Calculations on an intermediate of the gas-phase reaction Hf(N(CH3)2)3Cp + Si(NH2)4 → Hf(N(CH3)2)2(NH2)Cp + Si(NH2)3(N(CH3)2) (singlet, with both the old and the new bonds; second reactant: a molecular model of an amino group; surface modeled: silicon nitride) with ωB97X-D3(BJ) yield a Hf-N distance (bond that the reaction breaks) of 2.40 Å, a Hf-N Mayer bond order (bond that the reaction breaks) of 0.43, a Si-N distance (bond that the reaction breaks) of 1.81 Å, a Si-N Mayer bond order (bond that the reaction breaks) of 0.96, a Hf-N distance (bond that the reaction forms) of 2.41 Å and a Hf-N Mayer bond order (bond that the reaction forms) of 0.46.
Calculations on a single In adatom at an A step (with a square microfacet) of Ni(111) with transition-state theory on RPBE (remark: the same calculation in r2SCAN+rVV10 missed its lab check on barriers) yield a rate per path of descending the step by a hop (25 °C) of 2.1e+08 s⁻¹, a rate per path of descending the step by a hop (100 °C) of 1.1e+09 s⁻¹, a rate per path of descending the step by a hop (250 °C) of 6.5e+09 s⁻¹ and a rate per path of descending the step by a hop (400 °C) of 1.8e+10 s⁻¹.